* AuSb (P21/m): DFT-PBEsol density 12.10 g/cm³, mean distance to the nearest neighbour 2.814 Å, lattice constant a 4.162 Å, lattice constant b 3.899 Å, lattice constant c 5.628 Å, β of the conventional cell 106.7 °
* trigonal Ni2Au3CuSn6 (#162), ordering with P-31m symmetry, 33% of pairs unlike: DFT-r2SCAN density 10.33 g/cm³, mean distance to the nearest neighbour 2.638 Å, lattice constant a 7.185 Å, lattice constant c 10.67 Å
* hexagonal MnZn2Al6 (#190): DFT-r2SCAN density 4.269 g/cm³, mean distance to the nearest neighbour 2.654 Å, lattice constant a 7.431 Å, lattice constant c 5.655 Å, mean distance from the Zn site to its 9 nearest neighbours 2.688 Å
* cubic Cs3ScBr6 (#225): DFT-r2SCAN density 3.523 g/cm³, mean distance to the nearest neighbour 3.043 Å, lattice constant a 12.03 Å, mean distance from the Sc site to its 6 nearest neighbours 2.647 Å
* Cr2Ir2C (R-3m): DFT-r2SCAN density 14.63 g/cm³, mean distance to the nearest neighbour 2.208 Å, lattice constant a 2.734 Å, lattice constant c 26.33 Å, mean distance from the Ir site to its 12 nearest neighbours 2.725 Å
* hexagonal Sb3S4 (#176): DFT-r2SCAN density 4.637 g/cm³, mean distance to the nearest neighbour 2.672 Å, lattice constant a 10.43 Å, lattice constant c 3.755 Å, mean distance from the S site to its first shell of neighbours 2.776 Å
* orthorhombic Sn4N (#64): DFT-r2SCAN density 7.130 g/cm³, mean distance to the nearest neighbour 2.441 Å, lattice constant a 6.945 Å, lattice constant b 12.67 Å, lattice constant c 5.174 Å, mean distance from the Sn site to its first shell of neighbours 2.435 Å
* tetragonal ScHf4Fe5 (#123): DFT-PBEsol density 11.71 g/cm³, mean distance to the nearest neighbour 2.648 Å, lattice constant a 3.088 Å, lattice constant c 15.44 Å, mean distance from the Hf site to its 8 nearest neighbours 2.665 Å
* rhombohedral Ga6AlN6Sb (#160): DFT-r2SCAN density 5.686 g/cm³, mean distance to the nearest neighbour 1.991 Å, lattice constant a 3.166 Å, lattice constant c 65.74 Å, mean distance from the N site to its 4 nearest neighbours 1.943 Å
* tetragonal K5PtCuO2 (#123): DFT-r2SCAN density 3.124 g/cm³, mean distance to the nearest neighbour 2.563 Å, lattice constant a 5.307 Å, lattice constant c 9.173 Å, mean distance from the Cu site to its 12 nearest neighbours 3.765 Å
* orthorhombic Hf4InGe (#65): DFT-r2SCAN density 12.15 g/cm³, mean distance to the nearest neighbour 2.962 Å, lattice constant a 4.989 Å, lattice constant b 9.922 Å, lattice constant c 4.978 Å, mean distance from the Ge site to its 14 nearest neighbours 3.181 Å
* rhombohedral Co2AgSi4 (#166): DFT-r2SCAN density 5.679 g/cm³, mean distance to the nearest neighbour 2.317 Å, lattice constant a 3.710 Å, lattice constant c 24.87 Å, mean distance from the Si site to its first shell of neighbours 2.533 Å
* tetragonal RbAgC2 (#131): DFT-HSE06 density 3.182 g/cm³, mean distance to the nearest neighbour 1.971 Å, lattice constant a 5.274 Å, lattice constant c 8.158 Å, mean distance from the Ag site to its 2 nearest neighbours 2.018 Å
* trigonal PtNi3Cu2 (#164): DFT-r2SCAN density 11.76 g/cm³, mean distance to the nearest neighbour 2.519 Å, lattice constant a 5.092 Å, lattice constant c 6.266 Å, mean distance from the Pt site to its 12 nearest neighbours 2.558 Å
* K3AlF6 (R-3): DFT-HSE06 density 2.698 g/cm³, mean distance to the nearest neighbour 2.069 Å, lattice constant a 6.165 Å, lattice constant c 14.49 Å, shortest distance from Al to another atom 1.822 Å
* trigonal Na3Cu3Zn2NiO6 (#157): DFT-r2SCAN density 5.086 g/cm³, mean distance to the nearest neighbour 2.019 Å, lattice constant a 5.507 Å, lattice constant c 6.776 Å, mean distance from the Cu site to its 3 nearest neighbours 1.991 Å
* monoclinic CsAlS2 (#15): DFT-HSE06 density 2.916 g/cm³, mean distance to the nearest neighbour 2.618 Å, lattice constant a 7.639 Å, lattice constant b 12.45 Å, lattice constant c 5.787 Å, β of the conventional cell 112.0 °
* orthorhombic GaB2N2Sb (#42): r²SCAN+rVV10 density 4.851 g/cm³, mean distance to the nearest neighbour 1.698 Å, lattice constant a 6.210 Å, lattice constant b 10.57 Å, lattice constant c 5.028 Å, mean distance from the Sb site to its 3 nearest neighbours 2.406 Å
* monoclinic Ag2Sb2MnSe6 (#15): DFT-r2SCAN density 6.226 g/cm³, mean distance to the nearest neighbour 2.675 Å, lattice constant a 13.36 Å, lattice constant b 11.79 Å, lattice constant c 6.807 Å, β of the conventional cell 100.7 °
* rhombohedral Be3Pb4S3Se4 (#160): DFT-PBEsol density 6.002 g/cm³, mean distance to the nearest neighbour 2.470 Å, lattice constant a 3.666 Å, lattice constant c 90.44 Å, mean distance from the Be site to its 6 nearest neighbours 2.878 Å
* tetragonal EuAgTeF (#129): DFT-PBEsol density 8.023 g/cm³, mean distance to the nearest neighbour 2.683 Å, lattice constant a 4.215 Å, lattice constant c 9.470 Å, mean distance from the Te site to its 4 nearest neighbours 2.859 Å
* La2Ni4ZnAl3 (P-4m2): DFT-r2SCAN density 6.250 g/cm³, mean distance to the nearest neighbour 2.586 Å, lattice constant a 4.231 Å, lattice constant c 9.780 Å, mean distance from the Al site to its first shell of neighbours 2.429 Å
* tetragonal PdCu5P (#123): DFT-r2SCAN density 8.373 g/cm³, mean distance to the nearest neighbour 2.404 Å, lattice constant a 3.805 Å, lattice constant c 6.235 Å, mean distance from the Pd site to its 12 nearest neighbours 2.636 Å
* stannite BeCu2SnSe4: DFT-r2SCAN density 5.503 g/cm³, mean distance to the nearest neighbour 2.341 Å, lattice constant a 5.525 Å, lattice constant c 11.28 Å, mean distance from the Sn site to its 4 nearest neighbours 2.591 Å